DFT results

- HfCo$_4$As$_2$ in P4$_2$/mnm, no. 136, gallium-for-arsenic substitution, 1 in 8: r²SCAN lattice constant a 7.001 Å, lattice constant c 3.772 Å, mean distance from the doped site to its 6 nearest neighbours 2.375 Å, change in volume per atom -0.270 %
- HfCu4Zn4 in I4/mmm, (100) surface, 8.4 Å film: vdW-DF2 work function 4.90 eV
- Ca$_2$BiAsO$_6$ in Cmc2$_1$, no. 36: MACE-MPA-0+D3(BJ) (machine-learned potential) shear modulus (Hill average) 33.99 GPa, Young's modulus (Hill average) 88.21 GPa, Poisson's ratio (Hill average) 0.298, longitudinal speed of sound in a polycrystal 4.776 km/s, transverse speed of sound in a polycrystal 2.563 km/s, elastic Debye temperature 347.3 K
- Nb$_2$Mn$_2$Ni$_2$AlGa in P-4m2, no. 115: LDA density of states within about 0.4 eV of the Fermi level 0.837 states/eV per atom, energy of mixing from NbMnNiAl and NbMnNiGa in the F-43m structure -0.081 meV/atom
- Ni$_5$Sn in Cmmm, no. 65: BEEF-vdW (remark: doubtful: it includes the strain energy of another functional's geometry) energy of formation -0.06 eV per atom
- Cd$_2$MgZn$_3$S$_6$ in Pm, no. 6: GGA-PBEsol volume 21.6 Å³ per atom
- Zr4GaSnC2 in P-6m2: GGA-PBEsol (remark: without LO-TO splitting) top optical phonon 577 cm⁻¹
- Mg$_2$Ga (10-10) surface in P-62m, no. 189, 9.4 Å film: PET-OMat-S (machine-learned potential) surface energy 0.57 J/m²